Calculated properties

| Formula | Symmetry | Method | Remark | Result |
|---|---|---|---|---|
| CaMgAsI | No. 25 | TASK | - | mean electron mass 0.34 m_e |
| indium gallium aluminum selenide (InGaAl2Se6) | No. 6 | PBE+D3(BJ) | doubtful: it includes the strain energy of another functional's geometry | energy of formation -0.65 eV/atom |
| ErAuH2F2 | No. 160 | PBE+D3(BJ) | - | volume 14.7 Å³/atom |
| Hf4Mo3C3N4 | No. 107 | PET-OMat-S (machine-learned potential) | - | lowest optical phonon at the zone centre (negative if imaginary) -130.7 cm⁻¹ |